When a (010) slab of h-Al₂Ti (thickness t = 18.2 Å) is calculated with LDA (VWN), the DOS near EF (about ±0.2 eV) is 0.474 states/eV per atom.
We ran PET-MAD-S 1.6 (machine-learned potential) on CdMg₃O₄ (space group Pm3̄m, no. 221) and found that its average volume per atom is 10.6 A^3/atom.
When SnPb₃Te₄ (space group P4/mmm, no. 123) is calculated with PBEsol, the theoretical largest energy gap near the Fermi level is 0.201 eV and the theoretical energy gap between occupied and unoccupied states is 0.201 eV.
When a (100) slab of NbTiO₄ (space group I4̄m2, no. 119) (thickness t = 5.9 Å) is calculated with BLYP, the E_vac − EF is 3.23 eV.